DFT results

Task: estimate the r2SCAN result for tetragonal SrIr2GeSi (P4/nmm, No. 129).
Answer: bulk resistivity times mean free path along the axis where the product is largest 76.3 ×10⁻¹⁶ Ω m²

Q: What does r2SCAN give for orthorhombic Sc6PdAu5 (Cmmm, No. 65)?
A: The absorption cross section per unit volume of a small sphere in water from 400 to 700 nm is 28 μm²/μm³ and the absorption cross section per unit volume of a small sphere in water from 700 to 1350 nm is 8.4 μm²/μm³.